Computed values

formula; space group; system; functional; remark; result; experiment
monoclinic magnesium lanthanum tantalum oxide (Mg2LaTaO6); P21/c; -; TASK; -; theoretical band gap 5.3 eV; -
monoclinic sodium lanthanum tantalum oxide (NaLa2TaO6); P21/c; -; HSE06; -; theoretical band gap 5.7 eV; -
Li5CuO4; C2/m; -1% biaxial strain in the (100) plane; PBEsol+U; -; "energy relative to the unstrained cell 0.845 meV/atom; mean in-plane stress, positive in tension -1.514 GPa"; -
orthorhombic calcium disulfide (CaS2); Immm; -; B3PW91; -; theoretical band gap 1.6 eV; -
tetragonal Ga2SbBi; I-42d; -; r²SCAN+D4; doubtful: it includes the strain energy of another functional's geometry; formation energy -0.1 eV/atom; -
tetragonal Ca-Ti-Ga compound CaTiGa; P4/nmm; with the lattice vectors of CaScGa; vdW-DF3-opt2; -; theoretical band gap 0.0 eV; -
Ir2SnPb3; Pn-3m; -; PET-MAD-S 1.6 (machine-learned potential); -; "shear modulus (Hill average) 28.62 GPa; Young's modulus (Hill average) 77.88 GPa; highest zone-centre vibration of the computed cell 134.6 cm⁻¹; energy of mixing from IrSn2 and IrPb2 in the Fm-3m structure 26.52 meV/atom; Poisson's ratio (Hill average) 0.360; longitudinal speed of sound in a polycrystal 3.166 km/s"; -
monoclinic vanadium tantalum niobium carbide (VTaNbC3); C2; -; HSE06; -; density of states within about 0.4 eV of the Fermi level 0.352 states/eV per atom; -
orthorhombic SnGeSi2O8; Cmm2; -; r2SCAN; -; "lowest optical phonon at the zone centre (negative if imaginary) 177.6 cm⁻¹; mean lattice thermal conductivity at 300 K 19.57 W/(m K); mean lattice thermal conductivity at 300 K with a single isotope of each element 20.18 W/(m K)"; -
orthorhombic silver zinc oxide (Ag2ZnO2); Ibam; -; SevenNet-0 (machine-learned potential); -; volume 19 Å³/atom; -
rhombohedral Ga4TeSeS2; R3m; -; r²SCAN+D3(BJ); without LO-TO splitting; highest zone-center phonon frequency 327 cm-1; -
ZrTe2; R-3m; -; rVV10; without LO-TO splitting; highest zone-center phonon frequency 200 cm-1; -
cubic caesium borohydride (CsBH4); F-43m; -; HSE06; -; volume 17 Å³/atom; -
tetragonal Mg-Pt-Pd compound MgPtPd2; P4/mmm; +1% (001) biaxial strain; HSE06; -; "density of states within about 0.2 eV of the Fermi level 0.600 states/eV per atom; mean Fermi velocity 5.231 10⁵ m/s; energy relative to the unstrained cell 1.007 meV/atom; mean in-plane stress, positive in tension 1.009 GPa"; -
cubic Ta-Nb-Pt compound Ta2NbPt; Fm-3m; -; SevenNet-0 (machine-learned potential); -; formation energy -0.3 eV/atom; -
rhombohedral rubidium yttrium indium fluoride (RbYIn2F6); R3; pressurized to 6 GPa; PBEsol; -; lowest optical phonon at the zone centre (negative if imaginary) 46.24 cm⁻¹; -
orthorhombic Sc-Ni-Pd compound Sc9NiPd2; Immm; -; r²SCAN+rVV10; -; volume 21 Å³/atom; -
monoclinic calcium manganese carbide (Ca3MnC4); C2/m; -; PBEsol; -; formation energy 0.0 eV/atom; -
orthorhombic Mo-Cu compound MoCu3; Pmmn; -; AM05; -; density of states within about 0.2 eV of the Fermi level 0.860 states/eV per atom; -
tetragonal Ga4SnSb2Se; I-42m; -; mBJ; -; theoretical band gap 0.6 eV; -
Ru2Al3; P-3m1; -; AM05; without LO-TO splitting; highest zone-center phonon frequency 376 cm-1; -
trigonal zirconium niobium vanadium nitride (ZrNbVN3); P-3m1; -; r2SCAN; -; "resistivity from phonons at 300 K (in the basal plane) 42.56 μΩ cm; resistivity from phonons at 300 K (along c) 99.54 μΩ cm; electron-phonon coupling constant λ 0.385; electrons' mean free path at 300 K 4.108 nm"; -
cubic calcium oxide (Ca4O3); P-43m; -; AM05; -; formation energy -2.4 eV/atom; -
rhombohedral beryllium sulphide (BeS); R-3m; -; HSE06+D3; -; theoretical band gap 4.4 eV; BeS (F-43m): band gap = 5.5 eV
monoclinic Cs2KH6N3; Cm; -; PBEsol; doubtful: the cell and its end members may not have kept one structure; energy of mixing from CsH2N and KH2N in the Cm structure 2.391 meV/atom; -
RuRh2In2Ga; I4/mmm; -; HISS; -; volume 15 Å³/atom; -
Ga2Te5; I4/m; +1.5% uniaxial strain along [100]; PBEsol; without LO-TO splitting; highest zone-center phonon frequency 231 cm-1; -
tetragonal Hf-Pt compound HfPt2; I4/mmm; -; HSE06; without LO-TO splitting; highest zone-center phonon frequency 157 cm-1; -
rhombohedral SnGe2C; R3m; -; HSE06; -; "density of states within about 0.2 eV of the Fermi level 0.021 states/eV per atom; shear modulus (Hill average) 66.77 GPa; Young's modulus (Hill average) 162.3 GPa; elastic constant C11 195.3 GPa; elastic constant C12 48.51 GPa; elastic constant C13 35.95 GPa"; -
Cd5ZnSTe5; P3m1; -; PBEsol; -; volume 31 Å³/atom; -
VNi5; F-43m; -; PBEsol; -; bulk modulus 231 GPa; -
NaAgPtCl6; P312; -; r²SCAN+rVV10; -; formation energy -1.0 eV/atom; -